Simulation summary

Task: estimate the PET-MAD-S 1.6 (machine-learned potential) result for Cu<sub>2</sub>Zn (#139) (ε<sub>biax</sub> = +2% in the (001) plane).
Answer: min. optical phonon freq. at Γ (imag. as negative) 188.7 1/cm

Task: estimate the HSEsol result for a sheet of Bi2ScIn3Sb2Te12 (-1.5% biaxial strain in its plane).
Answer: calculated smallest direct gap 0.449 eV

Q: What does PET-OMat-S (machine-learned potential) give for ruthenium metal ((0001) in-plane biaxial strain of +1%, no out-of-plane cell relaxation) (remark: without LO-TO splitting)?
A: The highest-frequency Γ mode without LO–TO splitting is 237 1/cm.

Q: What does GGA-PBEsol give for Li<sub>3</sub>S<sub>2</sub>Se (#123) (under 10 GPa pressure)?
A: The N(E) within ~0.2 eV of E<sub>F</sub> is 0.249 states/eV per atom.